Calculated properties

At the ωB97X-D3(BJ) level, gaseous ScBr3⁺ (doublet, cation of: scandium tribromide) shows a shortest distance from the central scandium atom to a ligand bromine atom of 2.333 angstrom, a longest center-to-ligand Sc–Br distance of 2.472 angstrom, a smallest angle between two Sc–Br bonds at the same Sc atom of 72 ° and a ∠(Br–Sc–Br)_max of 120 °.